{"compound": "Y6ScGaN8", "space_group": "P2/m", "system": "v(Y)[0] (site 3 of 4), periodic cell with 32 atoms", "method": "r²SCAN+D3(BJ)-ATM", "remark": "doubtful: the moment doesn't fit the electron count, so bands are partly filled on this k-mesh", "net spin magnetization integrated over the cell [μ_B]": 1.951, "largest local spin magnetic moment μ_spin [μ_B]": 0.388}
{"compound": "ScPd2Sn", "space_group": "P6_3/mmc", "system": "(10-10)-oriented surface, 11.6-Å-thick slab", "method": "MS0", "remark": "doubtful: it includes the strain energy of another functional's geometry", "surface energy σ [J/m²]": 1.71}
{"compound": "Sc6Zr2O", "space_group": "C2/m", "system": "(100)-oriented surface, 11.6-Å-thick slab", "method": "DFT (LDA)", "N(E) within ~0.2 eV of EF [states/eV per atom]": 1.240}
{"compound": "Mg3Cd2HgTe6", "space_group": "Cm", "method": "LC-ωPBE", "calculated largest gap near EF [eV]": 6.415, "calculated HOMO-LUMO gap [eV]": 6.415}
{"compound": "TlCu3Se2", "system": "(100) film, about 14 Å thick, with S for the outermost Se", "method": "DFT-HSE06", "calculated energy gap [eV]": 0.96}
{"compound": "In3PAs2", "space_group": "I-4m2", "system": "(100)-oriented surface, 6.4-Å-thick slab", "method": "DFT-HSE06", "E_vac − E_CBM [eV]": 4.29}
{"compound": "Si5C", "space_group": "Cmc2_1", "system": "Ge(C), 1-in-6 replacement", "method": "OFR2", "N(E) within ~0.4 eV of EF [states/eV per atom]": 0.059}
{"compound": "Sr2Cu2In2Se3S3", "space_group": "Cm", "method": "DFT-r2SCAN", "calculated energy gap [eV]": 0.62}
{"compound": "Ta3TiCu6Ga2", "space_group": "Cm", "method": "DFT-PBEsol", "remark": "doubtful: it relaxed to a cell whose proportions differ from the given one's by over 8%", "N(E) within ~0.4 eV of EF [states/eV per atom]": 0.850, "mixing enthalpy with respect to Cmmm Ti2Cu3Ga and Cmmm Ta2Cu3Ga [meV per atom]": 11.34}
{"compound": "NiCu3", "space_group": "P4/mmm", "system": "(110) surface, 7.1 Å film", "method": "HISS", "remark": "doubtful", "electron work function [eV]": 4.42}
{"compound": "W3Al8", "space_group": "C2/m", "system": "(100)-oriented surface, 4.5-Å-thick slab", "method": "DFT-HSE06", "calculated energy gap [eV]": 0.00}
{"compound": "CeFe2P2", "space_group": "I4/mmm", "system": "La(Ce), 1-in-5 replacement", "method": "r²SCAN+SOC", "N(E) within ~0.4 eV of EF [states/eV per atom]": 1.042}
{"compound": "V9Se8", "space_group": "P1", "system": "Bi(Se) (site 2 of 8), 1-in-16 replacement", "method": "mBEEF", "N(E) within ~0.4 eV of EF [states/eV per atom]": 0.627}
{"compound": "Sr6Pt2Au", "space_group": "P-31m", "method": "DFT-PBEsol", "heat of formation [eV/atom]": -0.56}
{"compound": "chalcopyrite-ordered InGaAs2", "system": "(110)-oriented surface, 8.3-Å-thick slab", "method": "DFT-HSE06", "E_vac − E_CBM [eV]": 3.68}
{"compound": "Pt2In3", "space_group": "P-3m1", "system": "Na(In) (6-fold site), 1-in-18 replacement", "method": "DFT-r2SCAN", "remark": "doubtful", "substitution energy E_sub [eV]": 0.24}
{"compound": "TaWS4", "space_group": "Pmmn", "system": "two-dimensional structure, layer number N = 1", "method": "MS-PBEl", "N(E) within ~0.2 eV of EF [states/eV per atom]": 0.379}
{"compound": "Ba2Y2O5", "space_group": "C2/m", "method": "DFT-r2SCAN", "volume per atom [Å³/atom]": 17.4}
{"compound": "Cs2Cd2OSe2", "space_group": "C2/m", "system": "(010)-oriented surface, 8.7-Å-thick slab", "method": "DFT-HSE06", "surface energy σ [J/m²]": 0.34}
{"compound": "InGa2AsSb2", "space_group": "Cm", "system": "(010)-oriented surface, 4.3-Å-thick slab", "method": "DFT-HSE06", "E_vac − E_VBM [eV]": 5.32}
{"compound": "Pb4SnS5", "space_group": "I4/m", "system": "(100)-oriented surface, 18.6-Å-thick slab", "method": "DFT-r2SCAN", "remark": "doubtful: the cells may differ in a second way, such as a distortion that only some of them made, so their differences needn't come from the stated change", "E_vac − E_CBM [eV]": 3.47}
{"compound": "Ta2Mo2S3Se5", "space_group": "P3m1", "system": "S(Se)[0] (site 1 of 5), 48 atoms per supercell, pure elements as reference", "method": "rVV10", "energy of formation [eV]": -0.53}
{"compound": "PbSe", "space_group": "P-3m1", "system": "v(Pb)[0], in the lead-rich limit, using a cell of 36 atoms", "method": "DFT-HSE06", "remark": "doubtful: it includes the strain energy of another functional's geometry", "energy of formation [eV]": 1.78}
{"compound": "Hf3Zr2S2Se8", "space_group": "Cm", "method": "HSE06+D3(BJ)", "remark": "doubtful: it includes the strain energy of another functional's geometry", "heat of formation [eV/atom]": -1.59}